When a Ni substitutional on Si (NiSi) in zinc-blende SiC (3C polytype, charge 0, spin 1, about Cs symmetry, nucleus: C with 3 Si at 1.86 to 1.87 Å and 1 Ni at 1.96 Å, 1.96 Å from the atom with the most spin, mean of 2 alike) is calculated with r2SCAN on HSE06 geometries, the spin density integrated over the atom's Voronoi cell is 0.230 electrons. When a Ta substitutional on Hf next to a N interstitial defect (Ta_Hf–N_i) in monoclinic HfO2 (space group P2_1/c) (charge -3, spin 1/2, about C1 symmetry, nucleus: Hf with 7 O at 2.06 to 2.20 Å, 3.38 Å from the atom with the most spin) is calculated with HSE06, the spin density integrated over the atom's Voronoi cell is 0.012 electrons and the d-orbital spin population in the atom's PAW sphere is 0.010 electrons. We ran r2SCAN on HSE06 geometries on an Al substitutional on Hf next to a Ti substitutional on Hf (AlHf–TiHf) in HfZrO4 (space group Pc) (polar orthorhombic phase, Hf and Zr in alternate (001) planes, charge 0, spin 1/2, about C1 symmetry, nucleus: Hf with 7 O at 2.05 to 2.30 Å, 3.61 Å from the atom with the most spin) (remark: a lower, rearranged state exists) and found that its spin density integrated over the atom's Voronoi cell is 0.000 electrons. When a Cl substitutional on O next to a F substitutional on O (ClO–FO) in monoclinic ZrO2 (space group P2_1/c) (charge -1, spin 1/2, on the O site with 3 Zr at a mean 2.09 Å and the O site with 3 Zr at a mean 2.09 Å, about C1 symmetry, nucleus: Zr with 6 O at 2.09 to 2.37 Å and 1 Cl at 2.49 Å, with the most spin) is calculated with DD-PBE0 on HSE06 geometries (remark: this charge is never the stable one), the spin density integrated over the atom's Voronoi cell is 0.319 electrons. We ran r2SCAN on HSE06 geometries on a substitutional Au impurity next to a substitutional S impurity (AuSi–SSi) in Si (charge +1, spin 1, about C3v symmetry, nucleus: Au with 3 Si at 2.40 Å and 1 S at 2.71 Å, part of the defect and with the most spin) (remark: the ground state is unsure) and found that its spin density integrated over the atom's Voronoi cell is 0.359 electrons.